{"formula": "Ba2HfO8Si2", "sg": "P4bm", "xc": "WC", "calculated Eg^dir [eV]": 4.486}
{"formula": "HfO6Sr2Zr", "sg": "P4/mmm", "xc": "MS2", "calculated Eg^dir [eV]": 4.107}
{"formula": "AgKTe", "sg": "P4/nmm", "case": "uniaxially strained by +0.5% along [100]", "xc": "GGA-PBEsol", "calculated Eg^dir [eV]": 0.721}
{"formula": "cubic perovskite CsCdF3", "sg": "Pm-3m", "case": "+3.6% shear strain between [001] and [110]", "xc": "LDA", "calculated Eg^dir [eV]": 3.798}
{"formula": "O10Sn3Ti2", "sg": "Cmmm", "case": "strained +4.5% in shear between [001] and [010]", "xc": "GGA-PBE", "calculated Eg^dir [eV]": 1.643}
{"formula": "ordered In0.375Al0.625N", "sg": "P3m1", "case": "strained +1.5% in shear between [1-100] and [0001]", "xc": "PBE0@PBE", "calculated Eg^dir [eV]": 2.115}
{"formula": "monoclinic GaInO3", "sg": "C2/m", "xc": "HSE06@PBE", "calculated Eg^dir [eV]": 3.410, "experimental value": "band gap = 3.3 eV (β-Ga2O3 type, approximate)"}
{"formula": "AuInS3", "sg": "C2/c", "case": "+2.4% biaxial strain parallel to (100), zero out-of-plane strain", "xc": "HSE06@PBE", "calculated Eg^dir [eV]": 1.439}